Compound & Symmetry & Case & Functional & Remark & Result \\
\hline
In2GaSb3 & P21 & Al substituting for Ga, 1 in 4 & r²SCAN & - & calculated gap between the highest occupied and lowest unoccupied levels 0.152 eV \\
β-Mn$_{3}$Al$_{9}$Si & - & - & r²SCAN & doubtful: the moment doesn't fit the electron count, so bands are partly filled on this k-mesh & calculated gap between the highest occupied and lowest unoccupied levels 0.000 eV \\
trigonal TiSn$_{3}$S$_{2}$Se$_{6}$ & P3m1 & neutral Se antisite on the S site (site 2 of 2), 36-atom supercell & GAM & - & calculated gap between the highest occupied and lowest unoccupied levels 0.074 eV \\
InGa6As4Sb3 & P1 & neutral Sb-on-Ga antisite (site 2 of 6), 28-atom cell & GGA-PBEsol & - & calculated gap between the highest occupied and lowest unoccupied levels 0.000 eV \\
triclinic niobium pentoxide (Nb$_{2}$O$_{5}$) & P$\bar{1}$ & Al on the Nb site, sublattice concentration 1/8 & r2SCANh & - & calculated gap between the highest occupied and lowest unoccupied levels 0.996 eV; total spin magnetic moment of the cell 2 μB; largest on-site spin moment 1.119 μB \\
In4NP3 & Pmm2 & - & HSE & - & calculated gap between the highest occupied and lowest unoccupied levels 0.106 eV \\
Ga3Al5P4As4 & R3m & neutral As vacancy (next to 1 Al and 3 Ga), 48-atom cell & GGA-PBEsol & doubtful: the moment doesn't fit the electron count, so bands are partly filled on this k-mesh & calculated gap between the highest occupied and lowest unoccupied levels 0.000 eV \\
rhombohedral Ga$_{3}$N$_{2}$P & R3 & In on the Ga site (next to 3 N and 1 P), sublattice concentration 1/24 & GGA-PBEsol & - & calculated gap between the highest occupied and lowest unoccupied levels 0.152 eV \\
CaMgGa2 & Fm-3m & Mn substituting for Mg, 1 in 8 & LDA & doubtful: the moment doesn't fit the electron count, so bands are partly filled on this k-mesh & calculated gap between the highest occupied and lowest unoccupied levels 0.000 eV \\
orthorhombic Mo$_{2}$S$_{3}$Te & Pmm2 & neutral H interstitial, 24-atom supercell & HSE & - & calculated gap between the highest occupied and lowest unoccupied levels 0.000 eV \\
monoclinic arsenic telluride & - & W on the As site (6-fold site), sublattice concentration 1/12 & r2SCAN+rVV10 & - & calculated gap between the highest occupied and lowest unoccupied levels 0.121 eV \\
orthorhombic Ga$_{3}$AlPSb$_{3}$ & Pmm2 & Cd on the Al site, sublattice concentration 1/4 & GGA-PBEsol & - & calculated gap between the highest occupied and lowest unoccupied levels 0.000 eV \\
pilsenite (Bi4Te3) & R-3m & Au substituting for Bi (6-fold site), 1 in 16 & GGA-PBEsol & - & calculated gap between the highest occupied and lowest unoccupied levels 0.000 eV \\
monoclinic Cu$_{8}$Zn$_{4}$Sn$_{4}$SeS$_{15}$ & Cm & - & PBEsol+D3(BJ) & - & calculated gap between the highest occupied and lowest unoccupied levels 0.085 eV \\
monoclinic In$_{8}$Te$_{3}$Se$_{3}$S$_{2}$ & Pm & neutral In antisite on the Te site (site 2 of 3), 32-atom supercell & HSE06+D3(BJ) & - & calculated gap between the highest occupied and lowest unoccupied levels 0.000 eV \\
triclinic BaRh$_{2}$F$_{12}$ & P$\bar{1}$ & O on the F site (site 2 of 6), sublattice concentration 1/24 & HISS & - & calculated gap between the highest occupied and lowest unoccupied levels 3.058 eV; total spin magnetic moment of the cell 9 μB; largest on-site spin moment 1.277 μB \\
rock-salt SrS & Fm-3m & neutral H interstitial, 32-atom cell & evGW0@r2SCAN & - & calculated gap between the highest occupied and lowest unoccupied levels 2.088 eV \\
trigonal TiSn$_{2}$Pt$_{2}$Se$_{10}$ & P3m1 & Nb on the Pt site (site 1 of 2), sublattice concentration 1/6 & HSE & - & calculated gap between the highest occupied and lowest unoccupied levels 0.162 eV; largest on-site spin moment 0.679 μB \\
tetragonal MgY$_{2}$Te$_{4}$ & I4$_{1}$/amd & Bi on the Te site, sublattice concentration 1/16 & r²SCAN & doubtful: a missing or small moment may come from starting with too little spin, or none & calculated gap between the highest occupied and lowest unoccupied levels 0.000 eV \\
monoclinic GeCu$_{2}$O$_{4}$ & C2/c & S on the O site, sublattice concentration 1/16 & rev-vdW-DF2 & - & calculated gap between the highest occupied and lowest unoccupied levels 0.000 eV \\
tetragonal NaLi$_{2}$CrO$_{4}$ & I$\bar{4}$2m & Ca on the Na site, sublattice concentration 1/4 & M06-SX & - & calculated gap between the highest occupied and lowest unoccupied levels 0.000 eV; total spin magnetic moment of the cell 5 μB; largest on-site spin moment 1.573 μB \\
Ge2Sb4S3Te5 & Cm & - & LDA & - & calculated gap between the highest occupied and lowest unoccupied levels 0.000 eV \\
monoclinic gallium(III) selenide & - & Ir on the Ga site (site 1 of 2), sublattice concentration 1/12 & GGA-PBEsol & - & calculated gap between the highest occupied and lowest unoccupied levels 0.057 eV \\
hexagonal Mo$_{3}$VTe$_{8}$ & P$\bar{6}$m2 & neutral vacant Mo site (site 1 of 2), 36-atom supercell & HSE & doubtful: the moment doesn't fit the electron count, so bands are partly filled on this k-mesh & calculated gap between the highest occupied and lowest unoccupied levels 0.000 eV; total spin magnetic moment of the cell 2 μB; largest on-site spin moment 1.465 μB \\